Computed values

platinum silicide (100) (Pnma)/barium orthostannate (001) (I4/mmm)
functional: r2SCAN+rVV10
shortest distance across the interface: 1.68 angstrom
interface dipole potential: 4.19 eV

SrCaSn(001) (Pnma)/silicon(111) (Fd$\bar{3}$m)
functional: r2SCAN+rVV10
shortest distance across the interface: 2.73 angstrom